First-principles data

Formula  Space group  System  Theory  Remark  Result
D03-ordered triiron aluminide  -  Cu_{Fe} center (next to 8 Fe), substitution level 1/24  PET-OMat-S (machine-learned potential)  -  energy of substitution 0.6 eV
silver bismuth tungstate  I4̄  neutral Hᵢ center, 24-atom cell, μi = μi(pure element)  DFT-HSE06  doubtful: it includes the strain energy of another functional's geometry  E_f 1.1 eV
Ga₂InAl₃Te₆  Cm  -  DFT-r2SCAN  -  E_f -0.3 eV/atom
MgZn5SSe5  Cm  Sb substituting for Zn (site 1 of 5), 1 in 15  GW (G0W0@HSE06)  -  computed largest energy gap near the Fermi level 1.534 eV; computed energy separation between the highest filled and lowest empty states 1.534 eV
BiSbSe2Te  P-1  Br substituting for Se (next to 2 Bi and 1 Sb), 1 in 12  PBEsol+D3(BJ)  doubtful: it includes the strain energy of another functional's geometry  energy of substitution -0.5 eV
Sn₂BaO₃  Pnna  neutral Snᵢ center, 24-atom cell, μi = μi(pure element)  DFT-r2SCAN  -  E_f 3.1 eV
MoNbTi₂Se₈  Cm  -  PBEsol+DMFT  -  maximum long-time d-shell magnetic moment in the paramagnetic phase 0.372 μB; largest instantaneous d-shell moment m_inst 1.810 μB
NiPtTi₂Ge₂  P4̄m2  As_{Ge} center, substitution level 1/8  DFT-PBEsol  -  energy of substitution 0.2 eV